[r2SCAN] underdense amorphous InGaZnO4 of density 5.24 g/cm³, O atom (bonded to 2 In and 1 Zn at 1.90 to 2.13 Å), pristine, quenched model 5 (remark: such values missed their lab check; a learned potential made the glass): quadrupole coupling C_Q of ¹⁷O = 5.49 MHz, field-gradient asymmetry η = 0.55